Computed values

1. (101) face of alpha-cristobalite SiO2 carrying 4.9 hydroxyls per square nanometre as single silanols, Cl atom (in Cl3HHfInO2; bonded to Hf; one of 2 alike) of the adsorbed product of the step In-O-H* + HfCl4 → In-O-HfCl3* + HCl (earlier: InMe3 binds at O-H and loses Me as CH4, then H2O replaces the grafted group's Me with OH, releasing CH4 (twice)), coverage 0.61 × 10¹⁴ cm⁻²: r2SCAN+rVV10 (remark: the product may have lower forms) Cl–Hf bond length 2.37 Å, height along the surface normal, measured from the adsorbate-free slab's topmost heavy atom 1.2 Å
2. beta-Si3N4 (10-10) (clean surface), Cl atom (in Cl2Hf; bonded to Hf) of reacted HfCl4 (split into Cl2Hf (on N and Si) and 2 × Cl (on Si)), coverage 0.76 × 10¹⁴ cm⁻²: r2SCAN+rVV10 (remark: other products may be lower) Cl–Hf bond length 2.32 Å, height along the surface normal, measured from the adsorbate-free slab's topmost heavy atom 3.3 Å